crystal; space group; system; theory; remark; result
cubic Mn2NbW; Fm-3m; -; r²SCAN; -; average volume per atom 14 Å³/atom
orthorhombic AuCu2V; Pbcm; -; r²SCAN; -; magnetic moment per atom 0.0 μB/atom
orthorhombic BaMoO6Sn; Pna21; -; r²SCAN; -; magnetic moment per atom 0.0 μB/atom
ZnMo2O4; Fd-3m; u: 4.5, double counting: following, bands: r2scan, kelvin: 600; r2SCAN+DMFT at 600 K with U = 4.5 eV; -; relative DMFT spectral weight of the magnetic ions at the poorer gap edge (taken as 0 for no gap or a gap set by a wide band) 83 %
monoclinic CoI7TiY; P2/c; -; r2SCAN+U+rVV10; the magnetic order is undecided; "maximum magnetic moment on an individual atom 2.63 μB; μ_0M 0.02 T; ferromagnetic stabilization energy relative to the lowest competing magnetic order -5 meV per magnetic atom"
orthorhombic Ga2Mo3N6; Cmcm; -; r²SCAN; -; magnetic moment per atom 0.0 μB/atom
rhombohedral C2HfO5; R-3m; -; r2SCAN+rVV10; -; average volume per atom 16 Å³/atom
triclinic CsGeH3K4N2O3; P1; gap: HSE06, wavelength: 589, thickness: 500; an independent-particle absorption spectrum (r2SCAN, shifted to HSE06's gap); -; "computed absorption onset relative to the band gap 0.52 eV; index of refraction n for 589 nm light 1.72; birefringence Δn at 589 nm 0.028"